Simulation summary

Crystal & Space group & Functional & Result \\
\hline
Cd2Hg2STe3 & P3m1 & Stillinger-Weber (force field) & elastic constant C44 17.00 GPa; VRH Poisson's ratio 0.322; longitudinal wave speed cL in a polycrystal 3.250 km s⁻¹; aggregate shear-wave velocity VS 1.664 km s⁻¹; θD^el 175.9 K \\
F2 H1 Tl1 & #166 & SevenNet-0 (machine-learned potential) & elastic constant C44 1.85 GPa; VRH Poisson's ratio 0.416; longitudinal wave speed cL in a polycrystal 2.190 km s⁻¹; aggregate shear-wave velocity VS 0.830 km s⁻¹; θD^el 103.3 K \\
O1 Sb2 Sr4 & #107 & SevenNet-l3i5 (machine-learned potential) & elastic constant C44 15.59 GPa; VRH Poisson's ratio 0.292; longitudinal wave speed cL in a polycrystal 3.634 km s⁻¹; aggregate shear-wave velocity VS 1.971 km s⁻¹; θD^el 207.9 K \\
Co2 Cu1 La4 & #166 & MACE-MPA-0 (machine-learned potential) & elastic constant C44 20.52 GPa; VRH Poisson's ratio 0.368; longitudinal wave speed cL in a polycrystal 3.167 km s⁻¹; aggregate shear-wave velocity VS 1.448 km s⁻¹; θD^el 166.4 K \\
Ga2 Ir2 Sn1 & #164 & PET-OMat-S (machine-learned potential) & elastic constant C44 27.86 GPa; VRH Poisson's ratio 0.382; longitudinal wave speed cL in a polycrystal 4.026 km s⁻¹; aggregate shear-wave velocity VS 1.758 km s⁻¹; θD^el 226.1 K \\
Mo5 Nb1 W4 & #123 & GGA-PBEsol & elastic constant C44 123.4 GPa; VRH Poisson's ratio 0.292; longitudinal wave speed cL in a polycrystal 5.848 km s⁻¹; aggregate shear-wave velocity VS 3.169 km s⁻¹; θD^el 420.9 K \\
ordered CsGa0.5In0.5I3 & #123 & MACE-MPA-0 (machine-learned potential) & elastic constant C44 7.03 GPa; VRH Poisson's ratio 0.278; longitudinal wave speed cL in a polycrystal 2.335 km s⁻¹; aggregate shear-wave velocity VS 1.294 km s⁻¹; θD^el 120.9 K \\
Li2 Na1 O6 Rh3 & #148 & MACE-MPA-0+D3(BJ) (machine-learned potential) & elastic constant C44 25.64 GPa; VRH Poisson's ratio 0.321 \\
Mg3 Mn2 Ni1 & #123 & MACE-MPA-0 (machine-learned potential) & elastic constant C44 67.48 GPa; VRH Poisson's ratio 0.257; longitudinal wave speed cL in a polycrystal 5.003 km s⁻¹; aggregate shear-wave velocity VS 2.861 km s⁻¹; θD^el 373.6 K \\
Ni1 Pt2 W3 & #123 & PET-OMat-S (machine-learned potential) & elastic constant C44 166.7 GPa; VRH Poisson's ratio 0.304; longitudinal wave speed cL in a polycrystal 4.808 km s⁻¹; aggregate shear-wave velocity VS 2.549 km s⁻¹; θD^el 345.1 K \\
Ag1 La1 Mg1 Si2 & #119 & PET-MAD-S 1.6 (machine-learned potential) & elastic constant C44 48.18 GPa; VRH Poisson's ratio 0.244; longitudinal wave speed cL in a polycrystal 5.032 km s⁻¹; aggregate shear-wave velocity VS 2.929 km s⁻¹; θD^el 353.6 K \\
C1 Mg2 N1 Sn4 & #164 & PET-OMAD-S (machine-learned potential) & elastic constant C44 17.05 GPa; VRH Poisson's ratio 0.303; longitudinal wave speed cL in a polycrystal 3.795 km s⁻¹; aggregate shear-wave velocity VS 2.019 km s⁻¹; θD^el 251.1 K \\